First-principles data

hydroxyl-covered monoclinic HfO2(-111) with OH densities of 2.3 nm⁻² (terminal) and 2.3 nm⁻² (bridging), surface O atom (bonded to 3 Hf, and to Zr of the adsorbate; 1.5 Å below the adsorbate-free surface's top heavy atom) beside the adsorbed product of the step O-H* + O-Zr(C5H5)(NMe2)2* → (O)2Zr(C5H5)(NMe2)* + HNMe2 (earlier: ZrCp(NMe2)3 binds at O-H and loses NMe2 as HNMe2), coverage 0.76 × 10¹⁴ cm⁻² by r2SCAN+rVV10 (remark: the product may have lower forms) -> shortest bond length O-Hf 2.14 Å, longest bond length O-Hf 2.22 Å, bond length O-Zr (to the adsorbate) 2.45 Å